Calculations on BaMgGaSn2 (I-4m2) with HSE06 hybrid DFT yield a mean atomic volume of 28.7 Å³/atom.
With r2SCAN+SOC, we obtain for CsSrIrH6 (F-43m) an E_form of -0.53 eV atom⁻¹.